First-principles data

monoclinic Ca5SrTe6 (space group C2/m) | r2SCAN + SOC | r2SCAN+SOC band gap 1.67 eV
orthorhombic Fe3Y2 (space group Cmce) | DFT (r2SCAN) | yttrium 4d density of states at the Fermi energy per eV per yttrium atom 0.58 | iron 3d density of states at the Fermi energy per eV per iron atom 0.59
rhombohedral P4SSe3Y8 (space group R-3m) | DFT (r2SCAN) | 400–700 nm absorption cross section per volume of a sphere in water in the small-particle limit 9.3 μm²/μm³ | 700–1350 nm absorption cross section per volume of a sphere in water in the small-particle limit 26 μm²/μm³
orthorhombic TiZn2Zr3 (space group Cmmm) | DFT (r2SCAN) | first-neighbor distance r(Zr–Zn) 2.85 Å | first-neighbor distance r(Zr–Ti) 2.90 Å
tetragonal Br6CrCs2Pb (space group I4/mmm) | r2SCAN+U+rVV10 | E_form -1.4 eV atom⁻¹
monoclinic Br6CdU (space group C2/m) | r2SCAN+rVV10 | electron effective mass m* 12.00 m_0
Ga6Al (space group P4/mmm) | DFT (r2SCAN) | R(450 nm) 90 % | R(550 nm) 90 % | R(633 nm) 89 % | R(650 nm) 89 %
monoclinic NiPt3 (space group C2/m) | DFT (r2SCAN) | imaginary part of the interband dielectric function at 3 eV 12 | imaginary part of the interband dielectric function at 5 eV 5.0